Calculated properties

[r²SCAN] Sc₂Sr₃O₅Se in P4/mmm, No. 123: magnetization M = 0.00 μB per atom
[r2SCAN+U] Fe₄MnZnO₈ in Cm, No. 8 (remark: the magnetic order is undecided): maximum local magnetic moment = 4.02 μB, Js = 1.15 T, min(E_non-FM) − EFM = -66 meV per magnetic atom; vs observed: Mn0.5Zn0.5Fe2O4 (alloy, Fd-3m): saturation magnetisation 0.25 T (ceramic)
[HSE06] FeTlO₂ in R32, No. 155: calculated Eg = 3.43 eV
[r²SCAN] CeFe2Rh13 in R-3m: atomic volume = 14.3 Å³ per atom
[HSE06] Tl2AgAlF6 in Fm-3m: magnetization M = 0.00 μB per atom
[r2SCAN+U] MoNaCs₂F₆ in Fm3̄m, No. 225: calculated direct band gap = 4.96 eV
[r2SCAN+U] LiNi3O4 in Immm: magnetization M = 0.12 μB per atom
[r2SCAN+rVV10] LaAgNa₂O₃ in P4/mmm, No. 123: atomic volume = 15.5 Å³ per atom
[r2SCAN+U+rVV10] V₃TeBr₇ in P1, No. 1: atomic volume = 27.4 Å³ per atom
[r2SCAN+rVV10] MnSnO₄H₂ in Fdd2, No. 43: largest altermagnetic splitting between spin-up and spin-down bands = 0.20 eV, average altermagnetic spin splitting = 0.041 eV, energy of the lowest non-altermagnetic order relative to the lowest altermagnetic order = 7.0 meV per magnetic atom
[PBE] HfCr2 in Fd-3m: magnetization M = 0.00 μB per atom
[r2SCAN+rVV10] Hg₃K₂Ge₂S₈ in C2, No. 5: enthalpy of formation = -0.66 eV per atom
[r²SCAN] ScCuGe in P-62m: magnetization M = 0.00 μB per atom
[r²SCAN] ThAlNaO₄ in I4mm, No. 107: magnetization M = 0.00 μB per atom
[HSE06] MgLu₂Se₄ in Cmmm, No. 65: calculated direct band gap = 1.01 eV
[r²SCAN] GaInLa in P6₃/mmc, No. 194: magnetization M = 0.00 μB per atom